With HSE06 ΔSCF, we obtain for an O atom (bonded to 3 Ga at 1.87 to 1.92 Å; 3.0 Å from the defect's centre; 4.6 Å into the amorphous InGaZnO4 from the other interface) at an O vacancy (charge +2; 6.5 Å into the amorphous InGaZnO4 from the interface) in a stack of amorphous HfO2 on amorphous InGaZnO4 (remark: atoms' shifts narrowly missed their lab check; one small model of the interface) an O 1s chemical shift from the average binding energy in the bulk-like region of the amorphous InGaZnO₄ in the absence of the defect of 1.38 eV.
With r2SCAN ΔSCF on r2SCAN+rVV10 geometries, we obtain for an O atom (in C8H19HfO3; bonded to C and Hf, and to Hf of the surface) of the adsorbed product of the step O-Hf(OtBu)3* + H2O → O-Hf(OH)(OtBu)2* + tBuOH (earlier: Hf(OtBu)4 binds at O-H and loses OtBu as tBuOH) on hydroxylated monoclinic HfO2(-111), with 2.3 terminal OH and 2.3 bridging OH per nm² (coverage 0.76 per nm²) (remark: not checked against measurements; the product may have lower forms) a core-level O 1s binding-energy shift (relative to O bonded to C and Hf in gaseous Hf(OtBu)4) of 0.49 eV, an initial-state part of the O 1s shift (relative to O bonded to C and Hf in gaseous Hf(OtBu)4) of 1.56 eV and a final-state (screening) part of the O 1s shift (relative to O bonded to C and Hf in gaseous Hf(OtBu)4) of -1.07 eV.
With PBEsol ΔSCF on r2SCAN+rVV10 geometries, we obtain for an O atom (in C3H9O4Si; bonded to 2 O) of the adsorbed product of the step O-SiHMe(OEt)* + O3 → O-SiMe(OEt)(OOOH)* (earlier: SiHMe(OEt)2 binds at O-H and loses OEt as EtOH) on (101) face of alpha-cristobalite SiO₂ carrying 4.9 hydroxyls per square nanometre as single silanols (0.61 nm⁻² coverage) (remark: not checked against measurements; the product may have lower forms; less sure, as electrons probably drifted into a level that the hole pulls down) an O 1s core-level shift relative to O bonded to 2 O in gas-phase O₃ of -6.16 eV.
With PBEsol ΔSCF on HSE06 geometries, we obtain for an O atom (bonded to 1 H at 1.00 Å, 2 Hf at 2.12 to 2.56 Å and 1 Zn at 2.17 Å; bonded to the added H; 1.0 Å into the amorphous HfO2 from the interface) at Al on In's site with added H (charge +1; 0.6 Å into the amorphous In3GaZn2O8 from the interface) in a stack of amorphous HfO₂/amorphous In₃GaZn₂O₈ heterostructure (remark: atoms' shifts narrowly missed their lab check; one small model of the interface) an O 1s chemical shift from the average binding energy in the bulk-like region of the amorphous HfO₂ in the absence of the defect of 1.04 eV, an initial-state O 1s CLS vs. the mean line of the defect-free a-HfO₂ interior of 0.64 eV and a core-hole screening part of the oxygen 1s XPS peak shift from the mean position inside the defect-free amorphous HfO₂ layer of 0.40 eV.
Calculations on an O atom (bonded to 1 Ta at 2.10 Å and 3 Hf at 2.12 to 2.34 Å; 2.6 Å from the defect's centre; 2.0 Å into the amorphous HfO2 from the electrode's outer plane) at an O vacancy (2.0 Å into the amorphous HfO2 from the electrode's outer plane) in a stack of sandwich of non-crystalline HfO₂ between TaN(001) slabs (oxygen content raised by 4.8 atoms per nm²) with LAK ΔSCF on r2SCAN geometries (remark: atoms' shifts narrowly missed their lab check; one small model of the interface; the stack has a lower, rebuilt form; includes a wider rearrangement of the stack; atoms move off their sites; the shift's zero is unsure by a few tenths of an eV) yield a ΔEB(O 1s) relative to the mean EB 3 to 5.5 Å from the metal in amorphous HfO₂ without the defect of 0.01 eV.
With r2SCAN ΔSCF on HSE06 geometries, we obtain for an O atom (bonded to 2 Si at 1.67 to 1.71 Å with an angle of 121°; 2.6 Å from the defect's centre; 0.9 Å into the amorphous SiO2 from the Si/SiO2 interface at the channel's upper face) at an O vacancy (charge 0; 2.2 Å into the amorphous SiO2 from the SiO2/HfO2 interface nearest the channel's upper face) in a stack of HfO₂/SiO₂ (IL)/Si(110) (remark: atoms' shifts narrowly missed their lab check; one small model of the interface) a XPS binding-energy shift of O 1s from the same atom's defect-free value of -0.63 eV.
Calculations on an O atom (bonded to H and C) of gaseous formic acid (HCOOH) (in the isolated-molecule limit) with CCSD(T) with a fixed core hole on r2SCAN+rVV10 geometries yield a ΔEB(O 1s) relative to O bound to 2 H in H₂O(g) of 0.83 eV.
Calculations on an O atom (bonded to 1 O at 1.44 Å and 2 Hf at 2.23 to 2.25 Å; 2.8 Å from the defect's centre; 1.2 Å into the amorphous HfO2 from the interface) at In on Hf's site (charge +1; 0.6 Å into the amorphous HfO2 from the interface) in a stack of amorphous HfO₂/amorphous InGaZn₄O₇ heterostructure with HSE06 ΔSCF (remark: atoms' shifts narrowly missed their lab check; one small model of the interface; includes a wider rearrangement of the stack) yield an O 1s chemical shift from the average binding energy in the bulk-like region of the amorphous HfO₂ in the absence of the defect of 2.25 eV.
Calculations on the O atom (of those within 4 Å) whose 1s level changes most at an O vacancy holding one H (charge -1; with two electrons trapped on metals) in non-crystalline Ga₂O₃ with LAK ΔSCF on r2SCAN geometries (remark: not checked against measurements; a learned potential made the glass; without the cell's charged background, about 0.2 eV higher per unit of positive charge; some sites aren't minima in HSE06; some sites include a lasting rearrangement of the glass) yield an O 1s ⟨ΔEb⟩ over 27 sites (zero at the mean O binding energy of the film without defects) of -0.35 eV, an O 1s chemical shift with respect to the average O 1s binding energy in the defect-free film, lowest of 27 sites of -1.17 eV, an O 1s core-level shift (CLS) from the mean O 1s BE of the defect-free film, maximum across 27 sites of 0.66 eV, a site-averaged O 1s CLS in 2-fold gallium coordination (4 sites, site BE minus mean O BE in the defect-free film) of -0.77 eV and a site-averaged O 1s CLS in 3-fold gallium coordination (22 sites, site BE minus mean O BE in the defect-free film) of -0.32 eV.
Calculations on an O atom (neighbours Zn at 2.00 Å (which has 4 O), Zn at 2.05 Å (4 O), In at 2.20 Å (6 O), In at 2.22 Å (5 O)) in amorphous In-Zn oxide (In:Zn = 1:2) (defect-free, quenched sample 7) with r2SCAN ΔSCF (remark: not checked against measurements; a learned potential made the glass) yield an O 1s chemical shift in binding energy, referenced to the average of all O sites in the defect-free film of -0.23 eV.
Calculations on N on O's site next to Zr on La's site in hexagonal La2O3 in P-3m1 (charge -2, on the O site with 6 La at 2.73 Å, atom: O with 3 La at 2.40 to 2.56 Å and 1 Zr at 2.41 Å, 2.4 Å from the defect) with r2SCAN ΔSCF (remark: such values missed their lab check) yield a ΔEB(O 1s) relative to the same site in the perfect lattice of -0.47 eV, an O 1s binding energy minus its site-averaged value in the defect-free lattice of -0.34 eV, an O 1s initial-state CLS vs. the equivalent site in defect-free bulk of -0.27 eV and a core-hole screening component of the oxygen 1s XPS chemical shift vs. the same crystallographic site in the defect-free crystal of -0.20 eV.
Calculations on an O atom (bonded to 2 Si at 1.60 to 1.76 Å with an angle of 116°; 2.9 Å from the defect's centre; 0.4 Å into the amorphous SiO2 from the interface at the C face (000-1) of 4H-SiC) at a Si vacancy (charge -1; spin moment 1 μB; 1.4 Å into the 4H-SiC from the interface at the C face (000-1) of 4H-SiC) in a stack of SiO2 on the polar faces of 4H-SiC with HSE06 ΔSCF (remark: atoms' shifts narrowly missed their lab check; one small model of the interface; the mean of any spin-split line; atoms move off their sites) yield a XPS binding-energy shift of O 1s from the same atom's defect-free value of -1.92 eV.